We ran DFT-r2SCAN on InAl4PAs4 (space group R3m) (-0.75% uniaxial strain along [0001]) and found that its lowest optical-branch frequency at the BZ center (negative for an imaginary mode) is 43.22 cm-1, its one-third of the trace of the high-frequency dielectric tensor is 8.567 and its directionally averaged long-wavelength refractive index is 2.927. When SnGeSi (space group C2/m) (-2.4% biaxial strain in the (100) plane) is calculated with GFN1-xTB (tight binding), the lowest optical-branch frequency at the BZ center (negative for an imaginary mode) is 43.76 cm-1. When HfTe (space group I4_1md, tetragonal) is calculated with DFT-PBEsol, the lowest optical-branch frequency at the BZ center (negative for an imaginary mode) is 94.14 cm-1. When B4N2AsP (space group Pm, monoclinic) is calculated with DFT-PBEsol, the lowest optical-branch frequency at the BZ center (negative for an imaginary mode) is 158.8 cm-1.